MACE-MPA-0 (machine-learned potential) predicts that Co2Ti2NiCuAl6 (space group Pmm2) has an E_form of -0.4 eV per atom.
DFT-LDA gives HfVCSi (space group R3m) a total magnetic moment per atom of 0.0 Bohr magnetons per atom.
B3LYP predicts that GeSi₃ (space group P3m1) has a calculated E_g (direct) of 2.256 eV.
HSE predicts that NaLiNb₂O₄ (space group P-3m1) has a calculated energy gap of 2.3 eV.
GGA-PBE gives YSc₄N₅ (space group R-3m) an average volume per atom of 12 A^3/atom.
r²SCAN predicts that zinc-blende CdTe (space group F-43m) (+0.5% uniaxial strain along [001]) has an E_strain of 0.057 meV per atom and a uniaxial stress (+ tensile, − compressive) of 0.121 GPa.
SevenNet-l3i5 (machine-learned potential) predicts that Nb5TiN6 (space group P-3m1) has a wavenumber of the lowest-lying optical phonon at the Brillouin zone centre (negative if imaginary) of 61.09 1/cm.
DFT-LDA predicts that Sc2AlN3 (space group C2/m) has an electron band mass of 0.20 mₑ.
r²SCAN predicts that HfZrTiN₃ (space group Imm2) (remark: doubtful: it includes the strain energy of another functional's geometry) has an E_form of -1.9 eV per atom.
r2SCAN+rVV10 predicts that SnGeS₂ (space group P1) (remark: doubtful: it includes the strain energy of another functional's geometry) has an E_form of -0.4 eV per atom.
MACE-MPA-0 (machine-learned potential) predicts that Sr₃Zr₂TiO₉ (space group Cmmm) (sheared by +1.5% between the [010] and [100] axes) has an E_strain of 0.733 meV per atom and a shear component of the stress tensor of 1.209 GPa.
PET-OMAD-S (machine-learned potential) predicts that CuBSe₂ (space group P3m1) has an elastic stiffness coefficient c44 of 39.77 GPa, a Poisson's ratio from the Hill-averaged bulk and shear moduli of 0.374, a longitudinal acoustic velocity (polycrystalline average) of 4.566 km/s, a transverse elastic wave velocity in the polycrystal of 2.049 km/s and a Debye temperature from elastic constants of 266.9 K.